Computed values

Be2 Hg3 S1 Se4 in R3m by PBEsol => V/N 23 Å³ per atom